Simulation summary

- parallel-aligned 2L GaS under interlayer sliding from AbbA-BccB to AbbA-CaaC stacking, εxx = εyy = +2%, atomic planes listed from the bottom, A/B/C for anions and a/b/c for cations: r²SCAN+rVV10 (remark: this method missed its lab check) width of a shear domain wall in the Frenkel–Kontorova model 4.21 nm